Task: estimate the derived from HSE06, and from the study of self-trapping (r²SCAN, with the carrier's self-interaction removed), with any spin-orbit correction result for monoclinic Ca3V2O8 (calcium orthovanadate) (space group C2/m).
Answer: computed energy gap, corrected for any spin-orbit coupling, minus the depth of the self-trapped electron state below the CBM 3.08 eV

Task: estimate the HSE06 result for orthorhombic Ga4Te5S (space group Pmm2).
Answer: computed Eg (direct) 1.20 eV and computed band gap with SOC 0.99 eV

Task: estimate the PBEsol result for triclinic Ni7PdSi8 (space group P-1).
Answer: shear modulus 82 GPa and Young's modulus 213 GPa

Task: estimate the r²SCAN result for monoclinic Ba2Rh2Pb(110) (space group C2/c).
Answer: γ_surf 0.66 J/m²

Task: estimate the r²SCANh result for monoclinic Bi11Sc12NbO48 (space group C2).
Answer: enthalpy of formation -2.23 eV per atom

Q: What does HSE06 give for triclinic Cr7(PO4)6 (space group P-1)?
A: The computed band-gap energy is 2.18 eV.

Q: What does r²SCAN+rVV10 give for galenobismutite (PbBi2S4)?
A: The theoretical density is 7.17 g cm⁻³, the formation energy ΔEcp relative to the most competing phases is -4 meV/atom and the atomization energy per atom is 3.43 eV per atom.
As measured, PbBi2S4 (Pnma) has a density of 7.19 g/cm³ (galenobismutite, X-ray density, X-ray cell).

Q: What does r²SCAN give for monoclinic NbRh(001) (space group P2/m)?
A: The γ_surf is 2.26 J/m².

Q: What does PBEsol give for orthorhombic Tb2Ni2Zn(112) (space group Immm) (non-spin-polarized)?
A: The work function φ is 3.45 eV.

Task: estimate the r²SCAN result for hexagonal Ca2Pd4As3 (space group P-62m).
Answer: compression modulus 97 GPa

Task: estimate the r²SCAN result for interstitial H in Pd2SnBi (space group Pmmn).
Answer: binding energy for single-H insertion -0.67 eV, volume occupied by a single inserted H atom 3.8 Å3 and change in total magnetization of the cell upon insertion of one H atom 0.00 μB

Task: estimate the r²SCAN result for orthorhombic GdPdIn(210) (space group Pnma).
Answer: work function φ 3.65 eV